Within r2SCAN+rVV10, Bi2Y2Te3 [R-3m, #166] is found to have a formation energy from the elements of -1.13 eV per atom.
Sn2InRbSe6 [P1, #1] was studied in r²SCAN, where its formation energy from the elements equals -0.72 eV per atom.
cubic BiF3 was studied in GGA-PBE, where its formation energy from the elements equals -2.15 eV per atom. In experiments on it, the formation enthalpy is -910.4 kJ/mol, or -2.359 eV/atom (cubic, 298 K).
ordered Na0.5Li0.5BO2 [P2_1, #4] was studied in r²SCAN, where its formation energy from the elements equals -2.43 eV per atom.
CrNaCs2Cl6 [Fm-3m, #225] was studied in r2SCAN+U+rVV10, where its formation energy from the elements equals -1.99 eV per atom.
quadruple perovskite Cr4Mn3LaO12 was studied in r²SCAN, where its formation energy from the elements equals -2.52 eV per atom.
AcCl2F [C2/m, #12] was studied in optB86b-vdW, where its formation energy from the elements equals -3.27 eV per atom.
Within r²SCAN, Pt5MnTi2Sc2 [Cmcm, #63] is found to have a formation energy from the elements of -1.03 eV per atom.
Au3CaGe [P4/nmm, #129] was studied in r²SCAN, where its formation energy from the elements equals -0.49 eV per atom.
Rh4Mn3MgTe4 [P-4m2, #115] was studied in r²SCAN, where its formation energy from the elements equals -0.49 eV per atom.
Within r2SCAN+rVV10, ZnAcGe [P-6m2, #187] is found to have a formation energy from the elements of -0.74 eV per atom.
V3Be2 [P4/mbm] was studied in r²SCAN, where its formation energy from the elements equals -0.06 eV per atom.
Within GGA-PBE, AgCs [P4_2/nnm, #134] is found to have a formation energy from the elements of 0.18 eV per atom.
EuInBS3 [C2/m] was studied in r2SCAN+rVV10, where its formation energy from the elements equals -1.01 eV per atom.
defect spinel Ti3Zn2O8 was studied in r²SCAN, where its formation energy from the elements equals -2.82 eV per atom.
I2O5 [Pc, #7] was studied in r2SCAN+D4, where its formation energy from the elements equals -0.25 eV per atom. When I2O5 (P21/c) is measured, the formation enthalpy is -158.1 kJ/mol (298 K).